Calculations on Si4C (space group Cm) ((0001) biaxial strain, ε = -0.5%) with DFT-PBEsol yield a calculated band gap of 0.00 eV. When Si0.8C0.2 (alloy, amorphous) is measured, the band gap is 2.0 eV (film, plasma-deposited from SiH4 and C2H4). Calculations on Zn2CdO3 (space group Cmc21) ((001) biaxial strain, ε = +2%) with HSE06@PBE yield a calculated band gap of 1.83 eV.